First-principles data

The (105) surface of Zr2Ir (I4/mmm) was studied in PBE, where its work function equals 3.7 eV. Within r2SCAN+rVV10, an AcPtSn(10-12) slab (#194) is found to have a work function of 3.8 eV.